{"compound": "C₁₄H₁₀N₂O₅", "space_group": "P2₁, monoclinic", "method": "r²SCAN+rVV10", "2p orbital population per N atom (occupied states)": 2.8, "mean energy of the filled nitrogen 2p states measured from the valence band edge [eV]": -6.53}